We ran HSE06 (partly with r2SCAN force constants) + T-matrix and Boltzmann transport on Gd_Si in 4H-silicon carbide (4H polytype, quasicubic silicon site, -1 charge state, defect density 1 × 10²⁰ cm⁻³, without phonon-electron scattering, orientational average) (remark: the same calculation in r2SCAN missed its lab check on dopants that give free carriers; the defect's scattering is probably a little low; from a small supercell, whose images affect the defect strongly) and found that its κL (300 K, boundary MFP 20 nm) is 25.9 W/(m·K), its κL (300 K, boundary MFP 100 nm) is 55.1 W/(m·K) and its κL (300 K, boundary MFP 1000 nm) is 83.6 W/(m·K). When W_Al in alpha-alumina (q = +3, defect density 1×10²⁰ cm⁻³, without phonon-carrier scattering, orientational average) is calculated with HSE06 (partly with r2SCAN force constants) + T-matrix and Boltzmann transport (remark: the same calculation in r2SCAN missed its lab check on dopants that give free carriers; the defect's scattering is probably a little low), the κL (300 K, boundary MFP 20 nm) is 9.60 W/(m·K), the κL (300 K, boundary MFP 100 nm) is 13.8 W/(m·K) and the κL (300 K, boundary MFP 1000 nm) is 18.7 W/(m·K). When Br_C in diamond (carbon) (defect charge +1, carrier-phonon scattering not included) is calculated with r2SCAN + T-matrix and Boltzmann transport (remark: this method missed its lab check on dopants that give free carriers), the lattice thermal conductivity at 300 K for a defect concentration of 1 × 10¹⁷ cm⁻³ is 2310 W/(m·K), the lattice component of the thermal conductivity at 300 K with 1 × 10¹⁸ defects per cm³ is 2090 W/(m·K), the lattice thermal conductivity κl (300 K, 1e19 defects/cm³) is 1300 W/(m·K) and the phononic thermal conductivity at 300 K with 1 × 10²⁰ defects per cubic centimeter is 412 W/(m·K). When Mg_Be in wurtzite beryllium oxide (charge -2, defect conc. 1E20 cm-3, w/o free-carrier scattering) is calculated with HSE06 (partly with r2SCAN force constants) + T-matrix and Boltzmann transport (remark: the same calculation in r2SCAN missed its lab check on dopants that give free carriers; the defect's scattering is probably a little low), the κL (⊥ c, 300 K) is 87.3 W/(m·K) and the κL ∥ c at 300 K is 103 W/(m·K). When Sb_Ga in indium gallium zinc oxide (ZnInGaO4) (space group R3m, #160) (ordered approximant, 1e20 defects/cc, each with charge +2, excl. free-carrier scattering, directional avg.) is calculated with HSE06 (partly with r2SCAN force constants) + T-matrix and Boltzmann transport (remark: the same calculation in r2SCAN missed its lab check on dopants that give free carriers; the defect's scattering is probably a little low; the real, disordered material conducts heat much less well), the phonon thermal conductivity at 300 K with defect-induced force-constant changes but no mass difference is 23.3 W/(m·K). When Mg_i in zinc-blende gallium phosphide (charge +2, defect conc. 1E20 cm-3, w/o free-carrier scattering) is calculated with PBEsol (partly with r2SCAN force constants) + T-matrix and Boltzmann transport (remark: the same calculation in r2SCAN missed its lab check on dopants that give free carriers; the defect's scattering is probably a little low), the phonon thermal conductivity at 300 K including only the defect's force-constant perturbation and not its mass is 58.5 W/(m·K). We ran HSE06 (partly with r2SCAN force constants) + T-matrix and Boltzmann transport on In_Zr in monoclinic zirconia (q = -1, defect density 1×10²⁰ cm⁻³, without phonon-carrier scattering, orientational average) (remark: the same calculation in r2SCAN missed its lab check on dopants that give free carriers; the defect's scattering is probably a little low; the host's anharmonic force constants fit less well than usual) and found that its κL (300 K, boundary MFP 20 nm) is 4.85 W/(m·K), its κL (300 K, boundary MFP 100 nm) is 7.13 W/(m·K) and its κL (300 K, boundary MFP 1000 nm) is 9.49 W/(m·K). We ran PBEsol (partly with r2SCAN force constants) + T-matrix and Boltzmann transport on C_O in α-gallium oxide (C shifted off its lattice site (interstitial-like, adjacent vacancy), net defect charge +4, no phonon scattering by carriers, direction-averaged) (remark: the same calculation in r2SCAN missed its lab check on dopants that give free carriers; the defect's scattering is probably a little low) and found that its lattice thermal conductivity at 300 K for a defect concentration of 1 × 10¹⁷ cm⁻³ is 15.2 W/(m·K), its lattice component of the thermal conductivity at 300 K with 1 × 10¹⁸ defects per cm³ is 15.1 W/(m·K), its lattice thermal conductivity κl (300 K, 1e19 defects/cm³) is 13.8 W/(m·K), its phononic thermal conductivity at 300 K with 1 × 10²⁰ defects per cubic centimeter is 9.10 W/(m·K) and its lattice thermal conductivity κL (300 K, 1e21 defects/cm³) is 4.08 W/(m·K).